Calculated properties

| Compound | Symmetry | Theory | Result |
|---|---|---|---|
| TbFe₂B₂ | I4/mmm | r2SCAN | perceptual lightness L* 71; a* value 8; b* coordinate in CIELAB colour space -1; CIELAB chroma C* 8 |
| Ce₂UNpN₆ | P2₁/c | r2SCAN | DOS at the Fermi level (SOC included) 0.51 per eV per atom |
| NiAg₂Au₈ | C2/m | r2SCAN | net magnetization 0.00 μB per atom |
| GdNiB₅O₁₀ | P2₁/c | r²SCAN+U | abs(CQ) for Ni 16.5 MHz; highest Ni NQR frequency 8.65 MHz |